Simulation summary

B3AsSe6 [P31m, No. 157] by r²SCAN with independent particles and HSE06's gap, where absorption reaches 1 per μm (remark: by direct transitions alone, 0.43 eV above the indirect gap) -> E(α = 1 μm⁻¹) 1.83 eV
Y6PtBr10 (yttrium platinum bromide) [P-1, No. 2] by r²SCAN+rVV10 with independent particles and HSE06's gap, where absorption reaches 1 per μm (remark: by direct transitions alone, 0.15 eV above the indirect gap) -> E(α = 1 μm⁻¹) 1.26 eV
ilmenite-type sodium metabismuthate by r²SCAN with independent particles and r²SCAN's gap, where absorption reaches 1 per μm (remark: by direct transitions alone, 0.36 eV above the indirect gap) -> E(α = 1 μm⁻¹) 2.08 eV
lithium selenoindate [R-3m, No. 166] by r²SCAN+rVV10 with independent particles and r²SCAN+rVV10's gap, where absorption reaches 1 per μm (remark: by direct transitions alone, 1.02 eV above the indirect gap) -> E(α = 1 μm⁻¹) 2.27 eV
dicesium disulfide [Immm, No. 71] by r²SCAN+rVV10 with independent particles and HSE06's gap, where absorption reaches 1 per μm (remark: by direct transitions alone, 0.44 eV above the indirect gap) -> E(α = 1 μm⁻¹) 3.14 eV
CdZnSe2 (cadmium zinc selenide) [P3m1, No. 156] by r²SCAN+rVV10 with independent particles and r²SCAN+rVV10's gap, where absorption reaches 1 per μm -> E(α = 1 μm⁻¹) 1.29 eV
ReTc5Sn2As12 (rhenium technetium tin arsenide) [Cmc21, No. 36], gap: HSE06, wavelength: 2000, thickness: 500 by r²SCAN+rVV10 with independent particles and HSE06's gap, where absorption reaches 1 per μm (remark: by direct transitions alone, 0.22 eV above the indirect gap) -> E(α = 1 μm⁻¹) 1.28 eV
Cs2Sn2S5 (cesium tin sulfide) [P-43m, No. 215], gap: G0W0, wavelength: 589, thickness: 500 by r²SCAN+rVV10 with independent particles and G0W0's gap, where absorption reaches 1 per μm -> E(α = 1 μm⁻¹) 4.23 eV
AgI3 (silver iodide) [P-6m2, No. 187], gap: HSE06, wavelength: 589, thickness: 500 by r²SCAN with independent particles and HSE06's gap, where absorption reaches 1 per μm -> E(α = 1 μm⁻¹) 2.74 eV
rubidium auride [Pm-3m, No. 221] by r²SCAN+rVV10 with independent particles and r²SCAN+rVV10's gap, where absorption reaches 1 per μm (remark: by direct transitions alone, 1.39 eV above the indirect gap) -> E(α = 1 μm⁻¹) 1.73 eV
BaSnTeS [P4mm, No. 99] by r²SCAN+rVV10 with independent particles and HSE06's gap, where absorption reaches 1 per μm (remark: by direct transitions alone, 0.13 eV above the indirect gap) -> E(α = 1 μm⁻¹) 0.90 eV
In3TaTe4 (indium tantalum telluride) [I-43m, No. 217] by an independent-particle absorption spectrum (r²SCAN, shifted to HSE06's gap) -> E(α = 1 μm⁻¹) 1.67 eV, independent-particle electronic dielectric constant 11.41, spread of the absorption onset energy E_onset between polarisations 0.00 eV, calculated blueshift of the optical absorption onset from the electronic band gap 0.19 eV
HgTeO4 [P2/c] by r²SCAN+rVV10 with independent particles and HSE06's gap, where absorption reaches 1 per μm (remark: by direct transitions alone, 0.65 eV above the indirect gap) -> E(α = 1 μm⁻¹) 2.91 eV
CuInBr4 (copper indium bromide) [P-42c, No. 112] by r²SCAN+rVV10 with independent particles and HSE06's gap, where absorption reaches 1 per μm -> E(α = 1 μm⁻¹) 2.62 eV
calcium diazide [Ccce, No. 68], gap: HSE06, wavelength: 546, thickness: 500 by r²SCAN with independent particles and HSE06's gap, where absorption reaches 1 per μm (remark: by direct transitions alone, 0.79 eV above the indirect gap) -> E(α = 1 μm⁻¹) 5.05 eV
InAlSiS4 [Fdd2, No. 43] by r²SCAN with independent particles and HSE06's gap, where absorption reaches 1 per μm (remark: by direct transitions alone, 0.63 eV above the indirect gap) -> E(α = 1 μm⁻¹) 3.35 eV
AsTeI [R3m, No. 160] by r²SCAN+rVV10 with independent particles and HSE06's gap, where absorption reaches 1 per μm (remark: by direct transitions alone, 0.17 eV above the indirect gap) -> E(α = 1 μm⁻¹) 1.61 eV
Ag3TeS3I [R3m, No. 160] by r²SCAN+rVV10 with independent particles and HSE06's gap, where absorption reaches 1 per μm (remark: by direct transitions alone, 0.23 eV above the indirect gap) -> E(α = 1 μm⁻¹) 2.09 eV
PtSc6Cl10 (platinum scandium chloride) [P-1, No. 2] by r²SCAN+rVV10 with independent particles and HSE06's gap, where absorption reaches 1 per μm (remark: by direct transitions alone, 0.09 eV above the indirect gap) -> E(α = 1 μm⁻¹) 1.33 eV
Rb6Hg3Ge4O12 [P1, No. 1] by r²SCAN with independent particles and HSE06's gap, where absorption reaches 1 per μm (remark: by direct transitions alone, 0.08 eV above the indirect gap) -> E(α = 1 μm⁻¹) 3.43 eV
GaO [Cmc21] by r²SCAN+rVV10 with independent particles and HSE06's gap, where absorption reaches 1 per μm -> E(α = 1 μm⁻¹) 2.98 eV
Ge3SbTe4I [P3m1, No. 156], gap: own, wavelength: 589, thickness: 500 by r²SCAN+rVV10 with independent particles and r²SCAN+rVV10's gap, where absorption reaches 1 per μm (remark: by direct transitions alone, 0.03 eV above the indirect gap) -> E(α = 1 μm⁻¹) 0.25 eV
Ga6S7 (gallium sulfide) [P-3m1, No. 164], gap: own, wavelength: 1550, thickness: 500 by r²SCAN with independent particles and r²SCAN's gap, where absorption reaches 1 per μm (remark: 1.35 eV above the gap) -> E(α = 1 μm⁻¹) 2.43 eV
double perovskite Ba2ZnMoO6, gap: HSE06, wavelength: 589, thickness: 500 by r²SCAN with independent particles and HSE06's gap, where absorption reaches 1 per μm (remark: by direct transitions alone, 0.24 eV above the indirect gap) -> E(α = 1 μm⁻¹) 3.87 eV